compound; space group; case; method; cohesive stress at a rigid separation of 0.25 Å [GPa]; cohesive stress at a rigid separation of 0.45 Å [GPa]; cohesive stress at a rigid separation of 0.65 Å [GPa]; cohesive stress at a rigid separation of 0.9 Å [GPa]; cohesive stress at a rigid separation of 1.4 Å [GPa]; cohesive stress at a rigid separation of 2.2 Å [GPa]
aluminium nitride (AlN); #186; decohesion at a (10-10) layer of interstitial nickel atoms, wurtzite-type, 1 Ni per 4 planar primitive cells (1.62 at./nm²), electrically neutral cell, fracture through the 1.79 Å gap between atomic planes, Al and N in the outermost layer of each face; r²SCAN; 32.7; 38.3; 36.9; 31.4; 18.7; 6.63